Calculated properties

Calculations on Pb2RhF7 (P21/c) with DFT (r2SCAN) yield an elastic constant C11 of 80.8 GPa, an elastic constant C12 of 50.9 GPa, an elastic constant C13 of 45.3 GPa, an elastic constant C22 of 81.2 GPa, an elastic constant C23 of 54.3 GPa and an elastic constant C33 of 67.4 GPa.
Calculations on CaBePF (P4/nmm) with DFT (r2SCAN) yield an elastic constant C11 of 179 GPa, an elastic constant C12 of 33.1 GPa, an elastic constant C13 of 44.7 GPa, an elastic constant C33 of 126 GPa, an elastic constant C44 of 47.4 GPa and an elastic constant C66 of 39.6 GPa.
Calculations on In2Cr3O8 (C2/m, #12) with r2SCAN+U yield an elastic constant C44 of 81.3 GPa, an elastic constant C55 of 63.8 GPa, an elastic constant C66 of 39.5 GPa, an elastic constant C15 of 16.4 GPa, an elastic constant C25 of -0.5 GPa and an elastic constant C35 of -23.9 GPa.
Calculations on CrRh5Ir2 (I4/mmm, #139) with DFT (r2SCAN) yield an elastic constant C11 of 451 GPa, an elastic constant C12 of 191 GPa, an elastic constant C13 of 186 GPa, an elastic constant C33 of 434 GPa, an elastic constant C44 of 204 GPa and an elastic constant C66 of 210 GPa.
With DFT (r2SCAN), we obtain for Ag2Al2TeS3 (C2, #5) an elastic constant C46 of -2.8 GPa.
With DFT (r2SCAN), we obtain for YMn4Si2 (Cmmm, #65) an elastic constant C44 of 92.1 GPa, an elastic constant C55 of 79.2 GPa and an elastic constant C66 of 115 GPa.
With r2SCAN+U, we obtain for Ba2MnSbO6 (I4/mmm, #139) an elastic constant C11 of 307 GPa, an elastic constant C12 of 77.5 GPa, an elastic constant C13 of 84.5 GPa, an elastic constant C33 of 157 GPa, an elastic constant C44 of 92.6 GPa and an elastic constant C66 of 92.3 GPa.
Calculations on NaMnF4 (P21/c) with r2SCAN+U yield an elastic constant C46 of -15.5 GPa.
Calculations on VN3S2Br2 (P-1, #2) with r2SCAN+rVV10 yield an elastic constant C11 of 45.1 GPa, an elastic constant C12 of 8.5 GPa, an elastic constant C13 of 13.0 GPa, an elastic constant C22 of 23.4 GPa, an elastic constant C23 of 13.5 GPa and an elastic constant C33 of 28.8 GPa.
Calculations on Fe2Rh3Ir3 (Pmmm, #47) with DFT (r2SCAN) yield an elastic constant C11 of 409 GPa, an elastic constant C12 of 208 GPa, an elastic constant C13 of 211 GPa, an elastic constant C22 of 418 GPa, an elastic constant C23 of 210 GPa and an elastic constant C33 of 393 GPa.
With DFT (r2SCAN), we obtain for MgAu4Al (C2/m, #12) an elastic constant C44 of 49.3 GPa, an elastic constant C55 of 38.2 GPa, an elastic constant C66 of 55.1 GPa, an elastic constant C15 of -6.5 GPa, an elastic constant C25 of -1.3 GPa and an elastic constant C35 of 24.2 GPa.
Calculations on SnGe3Te4 (R3m, #160) with r2SCAN+rVV10 yield an elastic constant C11 of 87.1 GPa, an elastic constant C12 of 18.5 GPa, an elastic constant C13 of 21.9 GPa, an elastic constant C33 of 36.0 GPa, an elastic constant C44 of 31.6 GPa and an elastic constant C14 of 19.5 GPa.